{"formula": "Y3P2Se", "sg": "P-3m1", "case": "(0001) surface, ending in half a plane of Se over Y", "xc": "DFT-r2SCAN", "surface energy per unit area [J/m2]": 1.23}
{"formula": "permingeatite (Cu3SbSe4)", "case": "dilute carbon-on-selenium substitution (C_{Se})", "xc": "DFT-r2SCAN", "enthalpy of solution at saturation [eV]": 3.23, "volume change ΔV [Å³ per solute atom]": -26.3}
{"formula": "CuMg2GaS4", "sg": "No. 121", "case": "aluminum-on-magnesium substitution (Al_{Mg}), growth conditions most conducive to defect formation", "xc": "r2SCAN with HSE06 band edges", "remark": "further charges may be stable", "energy of formation for net charge +1 with the electron chemical potential at the VBM [eV]": -1.39, "energy of formation for net charge -1 with the electron chemical potential at the VBM [eV]": 4.17}
{"formula": "In2SnBi2(113)", "sg": "No. 12", "case": "top layer In (out of InBi), then Bi (out of InBi) and In", "xc": "r2SCAN+rVV10", "isotropic surface stress f (tensile positive) [N/m]": 0.5}
{"formula": "Zr3Cr2Ga6(011)", "sg": "No. 59", "case": "top layer a half layer of Cr, then Ga", "xc": "DFT-r2SCAN", "work function Φ [eV]": 4.28}
{"formula": "MgSnAsP", "sg": "No. 24", "case": "oxygen-on-phosphorus substitution (O_{P})", "xc": "r2SCAN+rVV10 with HSE06 band edges", "number of unpaired electrons per defect of charge +1": 0.00, "number of unpaired electrons per defect of charge 0": 1, "number of unpaired electrons per defect of charge -1": 0.00}
{"formula": "Ti3Mn2In(100)", "sg": "No. 123", "case": "top layer 3 Ti, then Mn2In", "xc": "DFT-r2SCAN", "work function Φ [eV]": 3.74}
{"formula": "CaMgSi2O6", "sg": "No. 15", "case": "nitrogen-on-oxygen substitution (N_{O}), 8f site at (0.15, 0.49, 0.43)", "xc": "r2SCAN with HSE06 band edges", "zero-phonon transition energy for electron capture by the q = 0 defect [eV]": 3.65, "relaxation energy for electron capture in charge state 0 [eV]": 1.41, "mean phonon energy E_ph for capture of an electron by the 0 charge state [meV]": 84, "lower bound on the Huang–Rhys factor S for electron capture in charge state 0": 16.7, "classical energy barrier to non-radiative electron capture by the defect in charge state 0 [eV]": 0.89, "luminescence band maximum for radiative capture of an electron by the defect with charge 0 [eV]": 2.24}